Simulation summary

Compound & Symmetry & Case & Method & Remark & Result \\
\hline
rocksalt yttrium arsenide & Fm$\bar{3}$m & - & HSE & without LO-TO splitting & highest-frequency Γ mode without LO–TO splitting 177 cm⁻¹ \\
monoclinic C$_{6}$H$_{18}$SSi$_{2}$ & C2/c & P = 8 GPa & DSH & - & theoretical smallest direct gap 7.481 eV \\
tetragonal RhPdAs & P4/nmm & - & r²SCAN & - & bulk modulus B$_{0}$ 166 GPa \\
AgSbTe & Pnma & - & GGA-PBEsol & - & bulk modulus B$_{0}$ 42 GPa \\
orthorhombic yttria & Pbcn & - & SevenNet-0 (machine-learned potential) & - & relative energy vs. the Ia$\bar{3}$ polymorph 63.61 meV atom⁻¹ \\
half-Heusler HfPtPb & F-43m & - & r²SCAN & - & directionally averaged hole effective mass (harmonic mean) 0.246 m0; G$_{VRH}$ 59.39 GPa; polycrystalline Young's modulus (Hill) 156.2 GPa; second-order elastic constant C$_{11}$ 208.4 GPa; second-order elastic constant C$_{12}$ 107.2 GPa; second-order elastic constant C$_{44}$ 66.11 GPa \\
tetragonal ordered Ta$_{0.8}$Nb$_{0.2}$W & P4/mmm & - & WC & - & density of states within about 0.2 eV of the Fermi energy 0.700 states/eV per atom \\
tetragonal BeCo$_{2}$Si & P4/mmm & - & PET-OMat-S (machine-learned potential) & - & bulk modulus B$_{0}$ 216 GPa \\
HfZrB2 & P4/mmm & - & vdW-DF-C09 & - & cell volume per atom 14 A^3/atom \\
Ce3Pt4Ge2Si2 & Immm & at 6 GPa & PET-OMat-S (machine-learned potential) & - & cell volume per atom 19 A^3/atom \\
trigonal Co$_{2}$ScO$_{6}$ & P$\bar{3}$1m & - & GGA-PBEsol & - & density of states within about 0.2 eV of the Fermi energy 0.561 states/eV per atom; spin polarization near the Fermi level -87.34 %; largest on-site spin moment 0.857 μB \\
monoclinic bismuth dioxide & C2/c & +3% (001) biaxial strain & DFT-LDA & - & conduction-band effective mass 0.62 m0 \\